First-principles data

Formula	Case	Functional	Remark	Result
amorphous mixed oxide of indium, gallium and zinc in the atomic proportions 1:1:2	Zn atom (bonded to 4 O; 2.48 Å from the defect) at interstitial H (charge -1; as H on metal; nearest metals Zn at 1.7 Å, In at 2.0 Å, Zn at 2.5 Å, Ga at 3.1 Å and Zn at 3.1 Å)	LAK on r²SCAN geometries	such values missed their lab check; a learned potential made the glass; usually not the lowest form at this charge	zinc-67 quadrupolar coupling C_Q 24.2 MHz
a-In-Zn-O (cation ratio In:Zn = 1:5)	Zn atom (bonded to 4 O at 1.94 to 2.06 Å) (the lower in coupling of 2 such), defect-free, melt-quenched sample 2	r²SCAN with semicore states	such values missed their lab check; a learned potential made the glass	zinc-67 quadrupolar coupling C_Q 14.8 MHz
amorphous InGaZnO4 (cooled at 270 K/ps)	Zn atom (bonded to 3 O at 1.85 to 2.01 Å), defect-free, quenched sample 1	LAK on r²SCAN geometries	such values missed their lab check; a learned potential made the glass	zinc-67 quadrupolar coupling C_Q 51.0 MHz
a-Ga-Zn-O (cation ratio Ga:Zn = 1:5)	Zn atom (bonded to 4 O at 1.93 to 2.05 Å) (the higher in coupling of 2 such), defect-free, melt-quenched sample 2	HSE06 on r²SCAN geometries	such values missed their lab check; a learned potential made the glass	zinc-67 quadrupolar coupling C_Q 21.3 MHz
amorphous In-Ga-Zn oxide (In:Ga:Zn = 1:2:1)	Zn atom (bonded to 4 O; 3.78 Å from the defect) at an O vacancy holding two H (charge 0; as two H on metals; the missing O was bonded to 1 In, 2 Ga and 1 Zn; nearest metals Zn at 1.9 Å, Ga at 2.0 Å, In at 2.2 Å, Ga at 3.0 Å and Ga at 3.2 Å)	HSE06 on r²SCAN geometries	such values missed their lab check; a learned potential made the glass; includes a lasting rearrangement of the glass	zinc-67 quadrupolar coupling C_Q -11.7 MHz
a-In-Zn-O (cation ratio In:Zn = 1:3)	Zn atom (bonded to 5 O at 1.94 to 2.22 Å), defect-free, melt-quenched sample 2	LAK on r²SCAN geometries	such values missed their lab check; a learned potential made the glass	zinc-67 quadrupolar coupling C_Q -10.9 MHz
amorphous mixed oxide of indium, gallium and zinc in the atomic proportions 2:3:1	Zn atom (bonded to 5 O at 1.97 to 2.28 Å), defect-free, melt-quenched sample 1	LAK on r²SCAN geometries	such values missed their lab check; a learned potential made the glass; the sign means little, as η is near 1	zinc-67 quadrupolar coupling C_Q -17.0 MHz
amorphous mixed oxide of indium, gallium and zinc in the atomic proportions 4:2:3	Zn atom (bonded to 5 O at 1.94 to 2.17 Å), defect-free, melt-quenched sample 5	r2SCAN	such values missed their lab check; a learned potential made the glass	zinc-67 quadrupolar coupling C_Q -9.6 MHz; quadrupolar asymmetry parameter ηQ 0.68